DFT results

Sc2TiPd3 intermetallic in Cmmm, No. 65 was studied in r2SCAN meta-GGA, where its mean Bader basin volume (Sc) equals 11.2 Å³, its mean Bader basin volume (Ti) equals 10.1 Å³ and its mean Bader basin volume (Pd) equals 23.8 Å³.

Within r2SCAN meta-GGA, the sodium tin oxide Na4SnO3 in Cc, No. 9 is found to have a mean Bader basin volume (Na) of 9.7 Å³, a mean Bader basin volume (Sn) of 33.3 Å³ and a mean Bader basin volume (O) of 20.1 Å³.

Within r2SCAN meta-GGA, YHfCu2 intermetallic in P4/mmm, No. 123 is found to have a mean Bader basin volume (Y) of 16.8 Å³, a mean Bader basin volume (Hf) of 15.2 Å³ and a mean Bader basin volume (Cu) of 21.4 Å³.

Within r2SCAN+rVV10, the calcium lanthanum selenide Ca3LaSe4 in Cmmm, No. 65 is found to have a mean Bader basin volume (Ca) of 14.0 Å³, a mean Bader basin volume (La) of 22.8 Å³ and a mean Bader basin volume (Se) of 36.5 Å³.

VCrPd6 intermetallic in P4/mmm, No. 123 was studied in r2SCAN meta-GGA, where its mean Bader basin volume (V) equals 10.1 Å³, its mean Bader basin volume (Cr) equals 10.9 Å³ and its mean Bader basin volume (Pd) equals 16.1 Å³.

Within r2SCAN+rVV10, C8H6Cl4CuN4 in P21/c, No. 14 is found to have a mean Bader basin volume (Cu) of 10.6 Å³, a mean Bader basin volume (C) of 9.1 Å³, a mean Bader basin volume (N) of 13.8 Å³, a mean Bader basin volume (H) of 5.2 Å³ and a mean Bader basin volume (Cl) of 28.1 Å³.

Within r2SCAN+rVV10, CdSb2S4 in C2/m, No. 12 is found to have a mean Bader basin volume (Cd) of 16.4 Å³, a mean Bader basin volume (Sb) of 23.8 Å³ and a mean Bader basin volume (S) of 28.3 Å³.

Within r2SCAN meta-GGA, MnCoIr2 intermetallic in I-4m2, No. 119 is found to have a mean Bader basin volume (Mn) of 9.3 Å³, a mean Bader basin volume (Co) of 10.2 Å³ and a mean Bader basin volume (Ir) of 16.6 Å³.

Within r2SCAN+rVV10, the indium telluride InTe3 in Cmcm, No. 63 is found to have a mean Bader basin volume (In) of 21.5 Å³ and a mean Bader basin volume (Te) of 33.8 Å³.

CaCrSi2O6 in Pbca, No. 61 was studied in r2SCAN+U, where its mean Bader basin volume (Ca) equals 11.2 Å³, its mean Bader basin volume (Cr) equals 12.2 Å³, its mean Bader basin volume (Si) equals 2.9 Å³ and its mean Bader basin volume (O) equals 15.8 Å³.

Ag3CrF7 in Cmmm was studied in r2SCAN+U, where its mean Bader basin volume (Ag) equals 17.9 Å³, its mean Bader basin volume (Cr) equals 7.4 Å³ and its mean Bader basin volume (F) equals 13.2 Å³.

ZrFeZn4 intermetallic in F-43m, No. 216 was studied in r2SCAN meta-GGA, where its mean Bader basin volume (Zr) equals 15.0 Å³, its mean Bader basin volume (Fe) equals 15.7 Å³ and its mean Bader basin volume (Zn) equals 14.4 Å³.